First-principles data

Zr2Ti2PbSb in I4mm by r²SCAN+SOC => density of states within about 0.2 eV of the Fermi level 0.793 states/eV per atom